Computed values

[PBE+U] AgMn6Ti2O13 (No. 148): total magnetic moment per atom = 1.14 μB/atom
[PBE+U] Fe3WO6 (P-1): total magnetic moment per atom = 0.00 μB/atom
[DFT-r2SCAN] SnOsMn (No. 194): total magnetic moment per atom = 1.22 μB/atom
[DFT-PBE] Fe7Hf6Li16 (No. 225): total magnetic moment per atom = 0.48 μB/atom
[DFT-PBEsol] VPF (No. 65) (remark: not the ground state): total magnetic moment per atom = 0.36 μB/atom
[vdW-DF-cx] FeB-type MnB: total magnetic moment per atom = 0.91 μB/atom [expt.: saturation moment per atom = 0.96 μB (0 K)]
[WC] ZnFe3 (No. 221): total magnetic moment per atom = 1.64 μB/atom
[DFT-PBEsol] Cd4TiCaSb4 (No. 10): total magnetic moment per atom = 0.18 μB/atom
[DFT-r2SCAN] IrMo3O8 (No. 148), (0001)-plane biaxial strain: -2.4%: total magnetic moment per atom = 0.41 μB/atom
[DFT-r2SCAN] MnBi2Se4 (C2/m), -1% biaxial strain in the (001) plane: total magnetic moment per atom = 0.71 μB/atom
[PBE+D3(BJ)] VMn3O8 (R-3m), +2.25% uniaxial strain along [11-20]: total magnetic moment per atom = 0.83 μB/atom
[DFT-r2SCAN] TiSiN (No. 109), (001)-plane biaxial strain: +1.6%: total magnetic moment per atom = 0.31 μB/atom
[DFT-r2SCAN] NiMg3RbF9 (No. 188): total magnetic moment per atom = 0.14 μB/atom
[DFT-PBEsol] Fe2IrNi (P4/mmm): total magnetic moment per atom = 1.87 μB/atom
[revTPSS] Li4ReO4 (I4/m): total magnetic moment per atom = 0.03 μB/atom
[DFT-PBE] Co3Ti3Ge2Si (No. 189): total magnetic moment per atom = 0.08 μB/atom